First-principles data

[PBE] WZ indium(III) phosphide: lowest optical phonon at the zone centre (negative if imaginary) = 51.66 cm⁻¹
[LDA] 1T-tin(IV) selenide [P-3m1, no. 164] (remark: without LO-TO splitting): highest zone-center phonon = 240 cm-1
[LDA] tungsten triselenide [P4/mbm, no. 127]: volume = 32.2 Å³/atom
[PET-OMAD-S+D3(BJ) (machine-learned potential)] ZnPb3O4 [P4mm]: volume = 16.8 Å³/atom